Q: What does r2SCAN give for silver diffusing by the vacancy mechanism in nickel disilicide (Fm-3m, No. 225) (occupying the Si lattice site, associated with a missing Si atom) (remark: not checked against measurements; an upper bound; activation energies built on it missed their lab check)?
A: The migration barrier (in all three dimensions) is 1.32 eV and the top of the highest hop in which the guest moves (above the lowest guest-vacancy pair) is 1.15 eV.

Q: What does r2SCAN+rVV10 give for diffusion of the interstitial C in bulk Al3Sc (remark: the same calculation in r2SCAN missed its lab check)?
A: The migration barrier is 1.97 eV.

Q: What does r2SCAN give for iron hopping between interstitial positions in zirconium disilicide (Cmcm, No. 63) (c < a < b setting) (remark: not checked against measurements)?
A: The migration barrier (within the (010) plane) is 3.85 eV, the upper bound on the migration barrier (in all three dimensions) is 5.43 eV and the solution energy at the highest saddle (against bulk Fe) is 3.18 eV.

Q: What does optB86b-vdW on r2SCAN geometries give for tin diffusing by the vacancy mechanism in ScAl (Pm-3m, No. 221) (starting from an Sn_Sc–V_Sc pair, whose minimum-energy arrangement puts Sn on the Al sublattice) (remark: not checked against measurements; the whole cell distorts, so it may depend on the cell's size; an upper bound; activation energies built on it missed their lab check)?
A: The migration barrier (in all three dimensions) is 1.48 eV and the top of the highest hop in which the guest moves (above the lowest guest-vacancy pair) is 1.34 eV.

Task: estimate the r2SCAN result for tin hopping between interstitial positions in palladium silicide (P-62m, No. 189) (remark: not checked against measurements; a lower, disordered structure isn't counted).
Answer: migration barrier (along [001]) 2.85 eV, migration barrier (in all three dimensions) 2.99 eV and solution energy at the highest saddle (against bulk Sn) 3.43 eV

Q: What does RPBE on r2SCAN geometries give for beryllium hopping between interstitial positions in titanium carbide (Fm-3m, No. 225) (remark: not checked against measurements)?
A: The migration barrier (in all three dimensions) is 1.94 eV and the solution energy at the highest saddle (against bulk Be) is 4.20 eV.

Q: What does PBEsol on r2SCAN geometries give for Sb migration by the vacancy mechanism in NbSi2 (P6222) (on Si's site, paired with a vacancy of Si) (remark: not checked against measurements; activation energies built on it missed their lab check)?
A: The migration barrier (in all three dimensions) is 1.21 eV and the top of the highest hop in which the guest moves (above the lowest guest-vacancy pair) is 0.84 eV.

Task: estimate the RPBE on r2SCAN geometries result for sodium diffusing by the vacancy mechanism in OsAl (Pm-3m, No. 221) (occupying the Al lattice site, associated with a missing Al atom) (remark: not checked against measurements; a lower, disordered structure isn't counted; activation energies built on it missed their lab check).
Answer: migration barrier (in all three dimensions) 3.29 eV and top of the highest hop in which the guest moves (above the lowest guest-vacancy pair) 3.29 eV

Task: estimate the HSE06 result for gallium hopping between interstitial positions in zirconium silicate (I4₁/amd, No. 141) (path: the lowest for long-range travel along one line, charge +3) (remark: not checked against measurements).
Answer: migration barrier 0.28 eV, migration volume (positive if pressure raises the barrier) 1.8 Å³, slope of the migration barrier with tensile biaxial strain in the (001) plane -57 meV/% and slope of the migration barrier with tensile strain under uniaxial stress along [100] -27 meV/%

Q: What does optB86b-vdW on r2SCAN geometries give for lanthanum diffusing by the vacancy mechanism in tantalum hemicarbide (P-3m1, No. 164) (occupying the Ta lattice site, associated with a missing Ta atom) (remark: not checked against measurements; activation energies built on it missed their lab check)?
A: The migration barrier (within the (001) plane) is 4.75 eV, the upper bound on the migration barrier (in all three dimensions) is 6.88 eV and the top of the highest hop in which the guest moves (above the lowest guest-vacancy pair) is 4.75 eV.

Q: What does r2SCAN give for hafnium diffusing by the vacancy mechanism in tungsten carbide (P-6m2, No. 187) (occupying the W lattice site, associated with a missing W atom) (remark: not checked against measurements; activation energies built on it missed their lab check)?
A: The migration barrier (within the (001) plane) is 3.91 eV, the upper bound on the migration barrier (in all three dimensions) is 4.04 eV and the top of the highest hop in which the guest moves (above the lowest guest-vacancy pair) is 2.19 eV.

Q: What does PBEsol give for Pt migration by the interstitial mechanism in wurtzite ZnO (P63mc) (path: the lowest for long-range travel within one plane, charge +1) (remark: not checked against measurements)?
A: The migration barrier is 0.63 eV.